Calculated properties

Ge3 Li2 Mn1 O8 (space group R3̄m, #166)
functional: r2SCAN+U shifted to the HSE06 gap
threshold energy for direct absorption of 1 per micrometer: 5.25 eV
calculated optical absorption onset relative to Eg: 2.36 eV
threshold energy for direct absorption of 10 per micrometer: 6.16 eV
direct absorption coefficient at 589 nm: 0.00 per μm
limiting efficiency of a 0.5-micrometre-thick solar cell based on the direct absorption spectrum: 0.3 %

orthorhombic HoCoO₃
functional: r2SCAN+U shifted to the HSE06 gap
remark: 4f levels left out
threshold energy for direct absorption of 1 per micrometer: 3.30 eV
calculated optical absorption onset relative to Eg: 0.12 eV
threshold energy for direct absorption of 10 per micrometer: 3.50 eV
direct absorption coefficient at 589 nm: 0.00 per μm
limiting efficiency of a 0.5-micrometre-thick solar cell based on the direct absorption spectrum: 2.3 %

Al2GeCl8 (space group C2/m)
functional: r2SCAN+rVV10 shifted to the HSE06 gap
threshold energy for direct absorption of 1 per micrometer: 4.99 eV
calculated optical absorption onset relative to Eg: 0.28 eV
threshold energy for direct absorption of 10 per micrometer: 5.01 eV
direct absorption coefficient at 589 nm: 0.00 per μm
limiting efficiency of a 0.5-micrometre-thick solar cell based on the direct absorption spectrum: 0.0 %

Ba1 Ca2 Cl8 Pb1 (space group P2/m, #10)
functional: r2SCAN shifted to the HSE06 gap + SOC
threshold energy for direct absorption of 1 per micrometer: 4.56 eV
calculated optical absorption onset relative to Eg: 0.08 eV
threshold energy for direct absorption of 10 per micrometer: 4.62 eV
direct absorption coefficient at 589 nm: 0.00 per μm
limiting efficiency of a 0.5-micrometre-thick solar cell based on the direct absorption spectrum: 0.0 %

Ba1 Cr9 Ga3 O19 (space group P6₃mc, #186)
functional: r2SCAN+U shifted to the HSE06 gap
threshold energy for direct absorption of 1 per micrometer: 3.91 eV
calculated optical absorption onset relative to Eg: 0.23 eV
threshold energy for direct absorption of 10 per micrometer: 4.87 eV
direct absorption coefficient at 589 nm: 0.00 per μm
limiting efficiency of a 0.5-micrometre-thick solar cell based on the direct absorption spectrum: 0.1 %

CsSc3F10 (space group Pmma)
functional: r2SCAN shifted to the HSE06 gap
threshold energy for direct absorption of 1 per micrometer: 8.76 eV
calculated optical absorption onset relative to Eg: 0.66 eV
threshold energy for direct absorption of 10 per micrometer: 9.18 eV
direct absorption coefficient at 589 nm: 0.00 per μm
limiting efficiency of a 0.5-micrometre-thick solar cell based on the direct absorption spectrum: 0.0 %

Cs2 F8 Pa1 Tl1 (space group I4̄m2, #119)
functional: r2SCAN shifted to the HSE06 gap
threshold energy for direct absorption of 1 per micrometer: 5.42 eV
calculated optical absorption onset relative to Eg: 0.04 eV
threshold energy for direct absorption of 10 per micrometer: 5.45 eV
direct absorption coefficient at 589 nm: 0.00 per μm
limiting efficiency of a 0.5-micrometre-thick solar cell based on the direct absorption spectrum: 0.0 %

Br6 Cd1 Rb1 Tb1 (space group P3̄1c, #163)
functional: r2SCAN+rVV10 shifted to the HSE06 gap
remark: 4f levels left out
threshold energy for direct absorption of 1 per micrometer: 4.71 eV
calculated optical absorption onset relative to Eg: 0.05 eV
threshold energy for direct absorption of 10 per micrometer: 5.06 eV
direct absorption coefficient at 589 nm: 0.00 per μm
limiting efficiency of a 0.5-micrometre-thick solar cell based on the direct absorption spectrum: 0.0 %